DFT results

crystal, symmetry, method, remark, calculated energy band gap [eV]
monoclinic PdSiSeS2, #12, HSE06 hybrid DFT, -, 2.2
monoclinic SnNSe, #14, r²SCAN+rVV10, -, 1.2
trigonal Rb3BaMg2F9, #164, HSE06 hybrid DFT, -, 8.2
tetragonal Ra2MnPaO6, #139, HSE06 hybrid DFT, -, 3.1
trigonal CePrGeBr2, #156, HSE06 hybrid DFT, 4f levels left out, 0.6
hexagonal CeUCl6, #174, r²SCAN+U, -, 0.8
rhombohedral NaNpPo2, #166, r²SCAN+rVV10, -, 0.3
monoclinic La4SnAsS2, #10, r²SCAN+rVV10, -, 0.0
tetragonal Sc2MoMn5B2, #127, r2SCAN meta-GGA, -, 0.0
hexagonal Y6PtSn2, #189, r2SCAN meta-GGA, -, 0.0
orthorhombic Ba3AlHO4, #62, HSE06 hybrid DFT, -, 5.3
monoclinic Rb2Ca3Br8, #12, HSE06 hybrid DFT, -, 5.8